DFT results

DFT-r2SCAN predicts that Ba2RuFeO6 (Fm-3m) (+0.75% uniaxial strain along [111]) has a largest on-site spin moment of 4.036 Bohr magnetons, an elastic strain energy of 0.484 meV atom⁻¹ and an applied uniaxial stress (σ > 0 for tension) of 1.884 GPa.
DFT-HSE06 gives Eu3HgSTe3 (R3m) a largest on-site spin moment of 6.962 Bohr magnetons.
DFT (LDA) gives K2MnCl4Br2 (I4/mmm) (-1.2% uniaxial strain along [001]) a largest on-site spin moment of 2.781 Bohr magnetons, a MAE (positive for easy axis) of -0.056 meV atom⁻¹, a K_u of -0.345 MJ/m³ and a μ_orb of the most magnetic element of -0.001 Bohr magnetons.
DFT-HSE06 gives NiO (R-3m) (-0.75% strain applied along the [1-100] axis) a largest on-site spin moment of 1.665 Bohr magnetons. Experiment gives unstrained NiO (rhombohedral, R-3m) an ordered moment of 2 μB (for Ni, neutron diffraction).
PBEsol+U gives Cd2CrAl3O8 (R-3m) a largest on-site spin moment of 2.961 Bohr magnetons.
DFT-r2SCAN predicts that HgMn6Te7 (I-4m2) (in the unit cell of HgZn6Te7) has a largest on-site spin moment of 4.434 Bohr magnetons.
HSE06+D3 gives O (P42/mnm) (at 6 GPa) a largest on-site spin moment of 0.830 Bohr magnetons and a median photon energy hν for optical transitions of 17.46 eV.
DFT-r2SCAN predicts that PrTiGe (P4/nmm) (+1.6% biaxial strain in the (100) plane) has a largest on-site spin moment of 2.149 Bohr magnetons.
DFT-HSE06 gives BaCrO6P (P312) (in the unit cell of BaMoPO6) a largest on-site spin moment of 1.368 Bohr magnetons.
DFT-r2SCAN predicts that CrFeO6Sr4 (C2/m) (-1.6% strain applied along the [001] axis) has a largest on-site spin moment of 3.490 Bohr magnetons, an elastic strain energy of 2.139 meV atom⁻¹ and an applied uniaxial stress (σ > 0 for tension) of -2.589 GPa.
DFT-HSE06 gives CuF4Na2 (P21/c) (biaxially strained by +2.4% in the (010) plane, cell otherwise fixed) a largest on-site spin moment of 0.810 Bohr magnetons.
DFT-PBEsol gives MnNa2O4Sn (P2/m) (ferromagnetic (001) sheets with alternating magnetization) a largest on-site spin moment of 4.372 Bohr magnetons and an energy referenced to the solution from a ferromagnetic initial guess of -0.79 meV per Mn atom.